Calculated properties

Ca4MgTe5 [Immm, no. 71] by optB88-vdW → average volume per atom 31 A^3/atom
(11-20)-oriented KPbP surface [P6_3mc, no. 186], 8.3 Å film by r²SCAN → electron affinity 2.7 eV